First-principles data

* Hg2 Pb1 Se1 Te2 in P3m1, pressurized to 2 GPa: hybrid DFT (HSE06) theoretical band gap 0.00 eV
* Co1 Fe6 Pt1 in P-6m2: HSEsol (remark: not the ground state) theoretical band gap 0.00 eV
* TiTa4Cr5 in P4/mmm: DFT-PBEsol theoretical band gap 0.00 eV
* Ag1 K1 O2 in Pmmm: WC theoretical band gap 0.74 eV
* Au2 K1 P1 in I-42d, -1.5% biaxial strain parallel to (001): hybrid DFT (HSE06) (remark: doubtful) theoretical band gap 1.27 eV
* Cu1 In4 Ni7 in P-6m2: TASK theoretical band gap 0.00 eV
* Sc5As4Se in I4/m: DFT (LDA) theoretical band gap 0.00 eV
* Ag2 Co1 Sc3 in Cmmm, +1.2% biaxial strain parallel to (001): HISS theoretical band gap 0.00 eV
* Ni5Pt3 in I-4m2: PBEsol+DMFT theoretical band gap 0.00 eV
* C2 N5 Ti7 in C2/m, pressurized to 4 GPa: DFT-PBEsol theoretical band gap 0.00 eV
* Ga2 In5 P1 Sb6 in R3m: hybrid DFT (HSE06) theoretical band gap 0.00 eV
* Au5Ni2 in I4/mmm, at 2 GPa: PBEsol+DMFT theoretical band gap 0.00 eV
* C6 Cr1 Mo2 Nb1 W2 in Cm, -3.6% biaxial strain in (001), no Poisson relaxation: HISS theoretical band gap 0.00 eV
* VMn2Si in P4/mmm, +1.5% biaxial strain in the (001) plane: PBEsol+DMFT theoretical band gap 0.00 eV
* C52H46O4 in P-1: non-SCC DFTB+LJ (tight binding) theoretical band gap 2.24 eV
* NiPd5Cd2 in I4/mmm: DFT (r2SCAN) theoretical band gap 0.00 eV